Computed values

Formula	System	Functional	Mean length of its Mo-S bonds to the surface (before the kick) [Å]	Mean length of its Mo-O bonds to the surface (before the kick) [Å]	Length of its O-Mo bond to the surface (before the kick) [Å]	Mo-O bond length within the group (before the kick) [Å]	Total Bader charge of the group (before the kick) [e]	Bader charge of the kicked Mo (before the kick) [e]
monolayer of MoS2, then modified (S replaced by 2 O: 8.6 per nm²)	recoil ejection of MoO from the surface, outward-normal kick to the whole MoO group incl. shared ligands, 3 Mo-S, 3 Mo-O and 1 O-Mo bonds to the surface, Mo 3.35 Å below the highest atom, 1.40 nm² cell, 0 K	r2SCAN	2.51	2.02	1.99	1.89	1.11	1.89